DFT results

tetragonal copper gold hydride CuAu3H (P4/nmm, #129) by DFT (r2SCAN) -> volume per atom 13.6 A^3/atom
tetragonal lithium gallium oxide LiGaO2 (P4_12_12, #92) by DFT (r2SCAN) -> ρ 4.05 g/cm³, energy relative to competing phases 17 meV per atom, E_coh 4.72 eV atom⁻¹ [observed: LiGaO2 (orthorhombic, class 2mm, Pna21): density 4.19 g/cm³]
triclinic BiMnO(PO4) (P-1, #2) by r2SCAN+U -> E_f -2.18 eV atom⁻¹
triclinic C11H10BN2F3 (P1, #1) by r2SCAN+rVV10 -> ρ 1.48 g/cm³, energy relative to competing phases 474 meV per atom, E_coh 4.89 eV atom⁻¹
cubic magnesium sulfide MgS (F-43m, #216) by DFT (r2SCAN) -> elastic shear modulus 21 GPa, tensile modulus 57 GPa
(100) orthorhombic lutetium copper zinc arsenide LuCuZnAs2 surface (Pnma, #62) by DFT (r2SCAN) -> surface energy 0.70 J/m2
hexagonal yttrium zirconium beryllium boride Y2ZrBeB5 (P-6m2, #187), spin-orbit: if heavy by anisotropic Eliashberg theory in r2SCAN -> anisotropic Eliashberg T_c (r2SCAN, with any spin-orbit correction) 4.4 K
monoclinic lanthanum scandium sulfide La2Sc3S6 (C2/m, #12) by r2SCAN+rVV10 -> calculated band gap E_g 0.00 eV